Task: estimate the PBEsol result for a 3-atom Ti cluster on Pt(111) (lowest form found, unreacted with the surface) (remark: the same calculation in r2SCAN+rVV10 missed its lab check; includes a reaction with the surface; rests on an intact structure that is metastable against reacting with the surface).
Answer: energy to detach one atom as an isolated adatom -2.64 eV

Q: What does RPBE on r²SCAN+rVV10 geometries give for a shorted capacitor of tetragonal (P4mm) PbTiO3 (001) between Co-ended CoAl(001) electrodes (16 cation planes thick, ending in TiO2 below and PbO above, CsCl-type CoAl strained to fit the film, abrupt single-domain model) (remark: not checked against measurements; carriers spilled into the film in r2SCAN+rVV10, so barriers and fields reflect a pinned band edge, not the interface; sensitive to spin)?
A: The difference between the polarities in the two interfaces' mean electron barrier (polarized up minus down) is 0.16 eV.

Q: What does RPBE give for Ti_Ni at the (111) twin boundary of MnP-type NiSi (1 solute atom per 1.14 nm²) (remark: not checked against measurements; may depend strongly on the coverage; the cut leaves faces that lie above the crystal's plain ones)?
A: The Rice-Wang change in the work of separation per solute atom (negative if embrittling) (solute left where the cleavage finds it) is 0.52 eV.

Task: estimate the r²SCAN result for the Σ3 (111)[1-10] symmetric tilt grain boundary in fcc Au (pulled along its normal at 0 K with the lateral lattice held, 12-site bicrystal 2.9 Å across at its narrowest with boundaries 14 Å apart) (remark: not checked against measurements; the boundary gave way in part first, so it may depend much on the loading steps; too small to tell from the scatter between runs).
Answer: change in the ideal tensile strength from the perfect crystal's (that being pulled the same way in its smallest cell) -9.7 %